First-principles data

With r2SCAN+rVV10, we obtain for the reaction Al-O + H2 → Al-H + H-O of one molecule with one Al-O bond in HfAl2O5 in non-crystalline form (in the pre-reaction complex at one representative 1.82 Å Al–O bond, attacked Al coordinated by 5 O, leaving O by 3 Al at 98° and 132° to that bond) (remark: a learned potential made the glass; other bonds change too) an Al–O distance (attacked atom to leaving atom) of 1.80 Å, a d(Al–H) between the attacked atom and the attacking atom from the molecule of 2.34 Å, a d(H_attacking–H_transferred) of 0.75 Å and a leaving O–transferred H separation of 2.32 Å.
Calculations on yttrium-site zinc in bixbyite Y2O3 (charge 0, spin 1/2, on the Y site with 6 O at a mean 2.28 Å, about C1 symmetry, nucleus: O with 3 Y at 2.26 to 2.37 Å, with the most spin) with PBEsol on HSE06 geometries (remark: a lower, rearranged state exists) yield a ¹⁷O Fermi contact term of -21.3 MHz, a ¹⁷O dipolar hyperfine coupling T (A∥ = a_iso + 2T) of -85.0 MHz, a ¹⁷O quadrupolar coupling constant CQ of -9.87 MHz and a net spin within the atom's Voronoi cell of 0.584 electrons.
With r2SCAN+rVV10, we obtain for cation–anion codoped Pca2₁ Hf0.5Zr0.5O2 (La on 3.12% of cation sites, H on 1.56% of anion sites) (unstressed, a single quasi-random Zr16Hf15LaO63H supercell, uniform P reversal in which polar and spacer layers trade places) an anion switching displacement relative to the cations (mean) of 0.564 Å and an effective anion charge averaged over the switching path of -1.94 e.
Calculations on the band of the Mo-O stretch of O bonded to Mo (one mode per cell) at the reacting site after the step O-H* + MoF6 → O-MoF5* + HF on hydroxylated monoclinic HfO2(-111), with 2.3 terminal OH and 2.3 bridging OH per nm² (1.3 nm² cell) with rev-vdW-DF2 (remark: such values missed their lab check in r2SCAN+rVV10; other bonds also changed, which the equation doesn't show; the product may have lower forms) yield a wave number (harmonic) of 975 cm^-1.